Simulation summary

DFT (r2SCAN) predicts that InAlAsSb (R3m) has a DOS within ~0.2 eV of EF of 0.019 states/eV per atom. DFT (r2SCAN) predicts that tetragonal HfNbN2 (P4/mmm) has an elastic constant C33 of 602.6 GPa, an elastic constant C44 of 106.8 GPa, a νH of 0.294, a polycrystalline longitudinal elastic wave velocity vl of 6.705 km/s, an aggregate shear-wave velocity VS of 3.624 km/s and an elastic-constant Debye temperature TD of 537.5 K.